First-principles data

When P on Si's site next to Sc on Si's site in 4H-SiC in P63mc (4H polytype, charge +1, spin 1/2, on the quasi-cubic site of Si and the quasi-cubic site of Si, about C1 symmetry, nucleus: P with 4 C at 1.75 to 1.83 Å, part of the defect, 5.14 Å from the atom with the most spin) is calculated with PBEsol on HSE06 geometries, the Voronoi atomic spin population ρ is 0.000 electrons.
We ran r2SCAN on HSE06 geometries on the tungsten-yttrium pair (WHf–YHf) in ordered Hf0.5Zr0.5O2 in Pc, #7 (polar orthorhombic phase, Hf and Zr in alternate (001) planes, charge -1, spin 1, about C1 symmetry, nucleus: Hf with 7 O at 2.05 to 2.25 Å, 3.53 Å from the atom with the most spin) and found that its Voronoi atomic spin population ρ is 0.003 electrons.
We ran DD-PBE0 on HSE06 geometries on the lanthanum-zirconium pair (LaHf–ZrHf) in HfO2 in Pca2_1, #29 (charge 0, spin 1/2, about C1 symmetry, nucleus: Hf with 7 O at 2.03 to 2.26 Å, 4.01 Å from the atom with the most spin) (remark: a lower, rearranged state exists; the electron may be partly the host's own) and found that its Voronoi atomic spin population ρ is 0.008 electrons.
When the zinc-nickel pair (Zn_Si–Ni_i) in Si (charge -1, spin 1/2, about Cs symmetry, nucleus: Si with 4 Si at 2.36 Å, 8.01 Å from the atom with the most spin, mean of 2 alike) is calculated with PBEsol on HSE06 geometries, the Voronoi atomic spin population ρ is 0.013 electrons.
We ran DD-PBE0 on HSE06 geometries on Sc on Ga's site next to a vacancy of N in wurtzite GaN in P63mc (charge +2, spin 1/2, about Cs symmetry, nucleus: Sc with 3 N at 2.02 to 2.05 Å, part of the defect and with the most spin) and found that its Voronoi atomic spin population ρ is 0.202 electrons.
When a substitutional chromium impurity at the aluminum site (CrAl) in α-Al2O3 (charge +2, spin 1/2, about C1 symmetry, nucleus: Cr with 6 O at 1.68 to 1.98 Å, part of the defect and with the most spin) is calculated with HSE06 hybrid DFT, the Voronoi atomic spin population ρ is 1.152 electrons, the atomic s spin population ρs (PAW sphere) is 0.006 electrons, the integrated p spin density inside the atomic PAW sphere is 0.016 electrons and the Nd↑ − Nd↓ in the atom's PAW sphere is 1.145 electrons.
When B on C's site next to O on C's site in C in Fd-3m (charge -2, spin 1/2, about C1 symmetry, nucleus: C with 3 C at 1.45 to 1.47 Å, 2.95 Å from the atom with the most spin) is calculated with r2SCAN on HSE06 geometries, the Voronoi atomic spin population ρ is 0.117 electrons.
When Sr on Al's site in wurtzite AlN in P63mc (charge +2, spin 3/2, about Cs symmetry, nucleus: Sr with 5 N at 2.26 to 2.93 Å, part of the defect, 2.3 Å from the atom with the most spin) is calculated with DD-PBE0 on HSE06 geometries (remark: the ground state is unsure), the Voronoi atomic spin population ρ is 0.150 electrons.
We ran PBEsol on HSE06 geometries on a substitutional niobium impurity at the silicon site (NbSi) in beta-Si3N4 (charge -1, spin 1, about Cs symmetry, nucleus: Si with 4 N at 1.67 to 1.78 Å, 2.84 Å from the atom with the most spin) and found that its Voronoi atomic spin population ρ is 0.030 electrons.
We ran PBEsol on HSE06 geometries on the scandium-vacancy pair (ScMg–VMg) in MgO (charge +2, spin 3/2, about C2v symmetry, nucleus: Sc with 6 O at 2.05 to 2.17 Å, part of the defect, 3.57 Å from the atom with the most spin) and found that its Voronoi atomic spin population ρ is -0.001 electrons.
We ran HSE06 hybrid DFT on the phosphorus-phosphorus pair (PGe–PSi) in zincblende Si0.5Ge0.5 (an ordered alloy, charge +1, spin 1/2, about C3v symmetry, nucleus: Si with 4 Ge at 2.40 Å, 7.95 Å from the atom with the most spin, mean of 3 alike) and found that its Voronoi atomic spin population ρ is 0.014 electrons, its atomic s spin population ρs (PAW sphere) is 0.002 electrons and its integrated p spin density inside the atomic PAW sphere is 0.004 electrons.
When the chlorine-scandium pair (ClO–ScZr) in baddeleyite (ZrO2) (charge +1, spin 1/2, on the O site with 3 Zr at a mean 2.09 Å, about C1 symmetry, nucleus: Sc with 6 O at 2.01 to 2.30 Å and 1 Cl at 2.41 Å, part of the defect, 2.3 Å from the atom with the most spin) is calculated with DD-PBE0 on HSE06 geometries (remark: this charge is never the stable one), the Voronoi atomic spin population ρ is -0.006 electrons.